Simulation summary

a-InGaZnO (In:Ga:Zn = 2:1:1), Ga atom (bonded to 4 O at 1.80 to 1.94 Å), defect-free, melt-quenched sample 4 by DFT-r2SCAN (remark: such values missed their lab check; a learned potential made the glass) → gallium-71 quadrupolar coupling C_Q -30.1 MHz, η (EFG) 0.67
substitutional N at the O site in amorphous Ga2O3, O site originally coordinated by three Ga atoms at 1.86, 1.86 and 1.91 Å by DD-PBE0 (remark: a learned potential made the glass; not checked against measurements, and a related check on crystals missed; one site in one model) → ΔE for filling V_O with ½N2 (q = 0 → -1, EF = E_CBM, negative if favorable) -1.69 eV, ΔE for filling V_O with ½N2 (q = +2 → -1, EF = E_CBM, negative if favorable) -5.57 eV
the gas-phase dissociative ionization e⁻ + SiCl2(C2H4) → SiCl2 + C2H4⁺ + 2 e⁻ by r2SCAN-D4//ωB97X-D3(BJ) (remark: not checked against measurements) → Eth (thermochemical, 0 K) 11.34 eV
CsCl-type NiAl Σ3 (112)[1-10] symmetric tilt boundary with Mn replacing Ni, solute coverage 4.98 atoms/nm² by DFT-r2SCAN → shortest Mn-Al contact 2.44 angstrom, shortest Mn-Ni contact 2.80 angstrom, q_Bader(Mn solute) -0.92 e, Δδn (normal expansion, relative to clean GB) 0.12 angstrom, magnetic moment of the Mn solute 2.99 μ_B